Formula & System & Method & Remark & Distance of closest approach (at 1000 eV) [Å] & Distance of closest approach (at 3000 eV) [Å] \\
\hline
an isolated pair of neutral La and Ir atoms & lowest electronic state found, head-on collision, by centre-of-mass energy & scalar-relativistic LDA & not checked against measurements & 0.767 & 0.568 \\